Simulation summary

formula  space group  theory  electron effective mass for density of states calculations [m₀]  density of states effective mass of holes mdh [m₀]  static dielectric constant  experiment
gallium(III) phosphide  -  r2SCAN meta-GGA  1.30  1.39  11.4  static permittivity = 11 (cubic)
ordered In0.75Ga0.25P  P-43m, No. 215  r2SCAN meta-GGA  0.09  1.68  12.6  -